Task: estimate the HSE result for CuNbO3 in C2/m (+4.5% [100] uniaxial strain).
Answer: calculated band-gap energy 2.3 eV
When unstrained CuNbO3 (C2/m) is measured, the band gap is 2.0 eV (approximate value).

Q: What does OFR2 give for Ag2Al2Sr in P4/nmm?
A: The calculated band-gap energy is 0.0 eV.

Q: What does r²SCAN give for AsIn4Sb3 in I222?
A: The calculated band-gap energy is 0.0 eV.

Q: What does HSE give for Cd3SSe3Sn in I4mm?
A: The calculated band-gap energy is 0.0 eV.

Q: What does GGA-PBEsol give for GaMnRh2 in Fm-3m (in the Co2MnGa lattice)?
A: The calculated band-gap energy is 0.0 eV.

Task: estimate the HSE result for Zn2CdMg4STe6 in Cm.
Answer: calculated band-gap energy 2.2 eV

Q: What does sX-LDA give for NbSbO5 in P4/nmm (on the lattice of NbVO5)?
A: The calculated band-gap energy is 3.8 eV.

Task: estimate the r²SCAN result for Cl4Np in I4_1/amd.
Answer: calculated band-gap energy 0.5 eV

Q: What does r²SCAN give for face-centered cubic Ru ((111) biaxial strain, ε = -0.5%)?
A: The calculated band-gap energy is 0.0 eV.
Experimentally, unstrained Ru (hexagonal, P63/mmc) has a band gap of 0 eV (a metal, no gap).

Task: estimate the HISS+SOC result for AgAl in P2_13.
Answer: calculated band-gap energy 0.0 eV

Task: estimate the B3LYP result for As2Au2K3Na in Pm.
Answer: calculated band-gap energy 1.8 eV

Task: estimate the HSE result for La2Pd2Cu in C2/m (on the lattice of La2Au2Cu).
Answer: calculated band-gap energy 0.0 eV

Q: What does HSEsol give for BaZn2 in C2/c?
A: The calculated band-gap energy is 0.0 eV.

Q: What does rSCAN give for CdH10K6Zn in I-42m ((001) biaxial strain, ε = +1%)?
A: The calculated band-gap energy is 4.0 eV.

Task: estimate the AM05 result for Ni2CuIn4 in R-3m.
Answer: calculated band-gap energy 0.0 eV

Task: estimate the HSE12s result for Mg5Pt3 in Cmmm.
Answer: calculated band-gap energy 0.0 eV